Computed values

DFT-r2SCAN predicts that Al1 Ga2 Sc2 (space group P4/mbm, No. 127) has a reflectance (450 nm) of 49 %, a reflectance (550 nm) of 49 %, a reflectance (633 nm) of 53 % and a reflectance (650 nm) of 54 %. DFT-r2SCAN predicts that Mn1 Ti3 (space group P4/mmm, No. 123) has a wavelength (dip in reflectance) of 740 nm and a reflectance (dip in reflectance) of 48 %. DFT-r2SCAN gives Ca1 Ge2 In2 (space group P-3m1, No. 164) a permittivity at 633 nm (ε1) of 20 and a permittivity at 633 nm (ε2) of 24. r2SCAN+U shifted to the HSE06 gap predicts that Fe1 Ga3 La4 O12 (space group P-1, No. 2) has a refractive index at 589 nm (at 48° from c) of 2.13, a refractive index at 589 nm (at 44° from b) of 2.14 and a refractive index at 589 nm (at 58° from a) of 2.18. DFT-r2SCAN predicts that Al4 Ni2 Sc1 Zr1 (space group Amm2, No. 38) has a mean Bader charge (Sc) of 1.52 e, a mean Bader charge (Zr) of 1.37 e, a mean Bader charge (Ni) of -3.25 e and a mean Bader charge (Al) of 0.90 e. r2SCAN+rVV10 predicts that C14H20ClIrN2S (space group P-1, No. 2) has an electrons per atom (filled shells, N 2p) of 3.5, a band centre from the valence band top (filled shells, N 2p) of -6.10 eV, an electrons per atom (filled shells, H 1s) of 0.7, a band centre from the valence band top (filled shells, H 1s) of -5.89 eV, an electrons per atom (filled shells, Ir 5d) of 7.6 and a band centre from the valence band top (filled shells, Ir 5d) of -1.58 eV. DFT-r2SCAN predicts that AcScMoO6 (space group P312) has a mean Bader charge (Sc) of 2.09 e, a mean Bader charge (Ac) of 2.43 e, a mean Bader charge (Mo) of 2.89 e and a mean Bader charge (O) of -1.23 e. r2SCAN+U predicts that CuPtSbO6 (space group C2/c) has a sizes of spin moments (with spin-orbit coupling, Cu) of 0.73 μB. DFT-r2SCAN predicts that Ba1 Ni1 P2 V1 (space group I-4m2, No. 119) has a shear modulus of 44.7 GPa, a Young's modulus of 113 GPa, a Poisson ratio of 0.26, a density of 5.27 g/cm³, a hydrostatic bulk modulus of 77.6 GPa and a universal anisotropy index of 0.30. DFT-HSE06 predicts that Br1 K1 O2 S1 (space group Pmmn, No. 59) has a calculated least direct gap of 2.70 eV and a calculated band gap with spin-orbit coupling of 2.66 eV. r2SCAN+rVV10 shifted to the HSE06 gap predicts that Ge1 In2 Te1 (space group I-42d, No. 122) has a refractive index at 589 nm (across c) of 4.60 and a refractive index at 589 nm (along c) of 4.76. DFT-r2SCAN predicts that RaCl2·2H2O (space group P21/c) has a volume of 15 Å³/atom. DFT-r2SCAN predicts that Ca2 Zn1 (space group I4/mmm, No. 139) has an electrons per atom (filled shells, Zn 3d) of 10 and a band centre from the Fermi level (filled shells, Zn 3d) of -7.15 eV. r2SCAN+rVV10 gives Ac2 Ga2 S1 (space group R-3m, No. 166) a formation energy of -1.4 eV/atom. r2SCAN+U predicts that CeVO3 (cerium(III) vanadium(III) oxide) (space group P21/c, No. 14) has a hole mass (along b) of 22 m_e, a hole mass (at 14° from c) of 34 m_e and a hole mass (at 14° from the normal to the bc plane) of 42 m_e. r2SCAN+rVV10 shifted to the HSE06 gap gives Cs5P2Br2 (space group Cmce) a calculated onset above band gap of 1.73 eV, an onset of direct absorption at 10 per μm of 2.77 eV, a direct absorption at 589 nm of 0.00 per μm and an efficiency of an ideal solar cell 0.5 μm thick by direct absorption of 2.4 %. DFT-r2SCAN predicts that Ag2 Cu1 Zn1 (space group Imm2, No. 44) has a mean Bader charge (Cu) of 0.02 e, a mean Bader charge (Ag) of -0.15 e and a mean Bader charge (Zn) of 0.29 e. r2SCAN+U gives In1 O5 P1 V1 (space group P-1, No. 2) a mean Bader basin volume (In) of 17.0 Å³, a mean Bader basin volume (V) of 7.9 Å³, a mean Bader basin volume (P) of 2.7 Å³ and a mean Bader basin volume (O) of 13.1 Å³. r2SCAN+rVV10 predicts that C20H10O18Sm2 (space group P-1, No. 2) has a formation energy of -1.0 eV/atom. DFT-HSE06 gives FrAsS3 (space group Immm) a calculated band gap of 2.5 eV. DFT-r2SCAN predicts that Cr2 K2 Ni1 Se6 (space group C2/m, No. 12) has an energy above hull of 25 meV/atom, a cohesive energy of 3.47 eV/atom and a density of 4.43 g/cm³. r2SCAN+rVV10 predicts that Mo1 Se2 Te4 W2 (space group P3m1, No. 156) has a hole mass (in the ab plane) of 0.52 m_e. r2SCAN+rVV10 predicts that Ag1 Am1 Br6 Rb2 (space group C2/m, No. 12) has a formation energy of -1.6 eV/atom. DFT-r2SCAN predicts that Sc2CoCuC (space group P4/mmm) has a wavelength (dip in reflectance) of 670 nm and a reflectance (dip in reflectance) of 41 %.